{"compound": "Co2AsTe2", "space_group": "P63/mmc, hexagonal", "system": "sheet, 4 monolayers", "method": "HSE03", "remark": "doubtful", "work function Φ [eV]": 4.99}
{"compound": "Ni5Al", "system": "(010) film, ~11 Å slab cut parallel to the {110} planes of the cubic parent structure", "method": "PBEsol", "work function Φ [eV]": 4.63}
{"compound": "MgYAu4Zn2", "space_group": "R-3m", "system": "(11-20) surface, 4.5 Å film", "method": "BEEF-vdW", "work function Φ [eV]": 4.27}
{"compound": "ZrTi2Ni9(0001) slab", "space_group": "R-3m, rhombohedral", "system": "thickness t = 12.5 Å", "method": "HSE06", "work function Φ [eV]": 4.85}
{"compound": "Pd4Au5", "system": "(100) film, approximately 8 Å thick, {110} in cubic notation, with zinc replacing the outermost gold", "method": "r2SCAN", "work function Φ [eV]": 4.60}
{"compound": "antifluorite K2IrBr6(111) slab", "system": "thickness t = 5.9 Å", "method": "HSE06", "remark": "doubtful: the cells may be in different spin or electronic states, so their differences needn't come from the stated change", "work function Φ [eV]": 6.67}
{"compound": "ZrPtZnIn(110) slab", "space_group": "F-43m, cubic", "system": "thickness t = 9.3 Å", "method": "GAM", "work function Φ [eV]": 4.24}
{"compound": "BaMgAu2Al2", "space_group": "P-3m1", "system": "(11-20) surface, 4.5 Å film", "method": "r2SCAN", "work function Φ [eV]": 3.58}
{"compound": "Zr3N2(11-20) slab", "space_group": "R3m, rhombohedral", "system": "thickness t = 4.8 Å", "method": "LDA", "work function Φ [eV]": 3.46}
{"compound": "SnSb3Te6", "system": "sheet", "method": "r²SCAN+D3(BJ)-ATM", "work function Φ [eV]": 4.92}
{"compound": "Ir2Cu3", "space_group": "R-3m", "system": "(10-11) surface, 6.9 Å film", "method": "LDA", "work function Φ [eV]": 5.07}
{"compound": "Pd4AuIn(010) slab", "space_group": "C2/m, monoclinic", "system": "thickness t = 7.8 Å", "method": "r2SCAN", "work function Φ [eV]": 4.84}
{"compound": "Heusler MnFe2Al(110) slab", "space_group": "Fm-3m, cubic", "system": "thickness t = 4.0 Å", "method": "r²SCAN+rVV10", "remark": "not the ground state; doubtful", "work function Φ [eV]": 4.65}
{"compound": "Zr2NiP2(11-20) slab", "space_group": "P63/mmc, hexagonal", "system": "thickness t = 5.6 Å", "method": "r²SCAN+rVV10", "work function Φ [eV]": 4.08}
{"compound": "Ti3Rh2Pt2(001) slab", "space_group": "C2/m, monoclinic", "system": "thickness t = 6.3 Å", "method": "BLYP", "work function Φ [eV]": 4.19}
{"compound": "ZrTi3N2", "space_group": "Amm2", "system": "(010) surface, 13.9 Å film", "method": "r2SCAN", "work function Φ [eV]": 3.61}